[ωB97X-D3(BJ)] abstraction TS for VOCl₃(g) + CH₃(g) → VOCl₂(g) + CH₃Cl(g), via the spin-doublet route: r_V–Cl (breaking bond) = 2.13 Å, Mayer bond order of the scissile vanadium–chlorine bond = 1.04, forming C–Cl bond length = 2.58 Å, Mayer bond order of the incipient C···Cl bond = 0.18
[ωB97X-D3(BJ)] insertion reaction VOCl₃ + SiCl₂ → VO(SiCl₃)Cl₂ in the gas phase (remark: a species has a lower, rearranged form): V···Cl separation in the product after cleavage of this bond = 3.64 Å, Mayer's bond order for the ruptured vanadium-chlorine bond in the reaction product = 0.04, newly formed V–Si bond distance in the product = 2.43 Å, Mayer bond order between the newly bonded V and Si atoms in the product = 0.88, newly formed Si–Cl bond distance in the product = 2.02 Å, Mayer bond order between the newly bonded Si and Cl atoms in the product = 1.24